GGA-PBEsol gives VWSi4 [Cmmm, No. 65] (uniaxial strain ε = -1% along [100]) an electronic DOS in a window of about ±0.2 eV centered on the Fermi energy of 0.323 states/eV per atom, a strain-induced change in total energy of 1.858 meV/atom and a σ_uniaxial (tensile > 0) of -4.518 GPa.
DFT-LDA gives YFe2Si2 [I4/mmm] (+2% biaxial strain in the (001) plane) an electronic DOS in a window of about ±0.2 eV centered on the Fermi energy of 0.802 states/eV per atom.
TPSS gives SnNiPF [P4/mmm] an electronic DOS in a window of about ±0.2 eV centered on the Fermi energy of 1.023 states/eV per atom, an average band velocity magnitude at EF of 2.336 10⁵ m/s, an electron spin polarization in an energy window around EF of -80.74 % and a largest atomic spin magnetic moment of 0.770 Bohr magnetons.
GGA-PBE gives Pd3IrPt2Ge3 [Pm, No. 6] (+1.5% equibiaxial strain in (010)) an electronic DOS in a window of about ±0.2 eV centered on the Fermi energy of 0.349 states/eV per atom.
GGA-PBE gives SnSi2CGe2 [Imm2] (+1.2% biaxial strain in the (100) plane) an electronic DOS in a window of about ±0.2 eV centered on the Fermi energy of 0.024 states/eV per atom, a strain-induced change in total energy of 3.483 meV/atom and a mean in-plane stress (negative in compression) of 2.407 GPa.
GGA-PBEsol predicts that Nb4BPTe2 [P-3m1] has an electronic DOS in a window of about ±0.2 eV centered on the Fermi energy of 0.575 states/eV per atom.
PBE+SOC predicts that an ultrathin sheet of NaTa2S4 has an electronic DOS in a window of about ±0.2 eV centered on the Fermi energy of 0.357 states/eV per atom.
GGA-PBEsol gives AgNiZn [P-62m] an electronic DOS in a window of about ±0.2 eV centered on the Fermi energy of 0.429 states/eV per atom.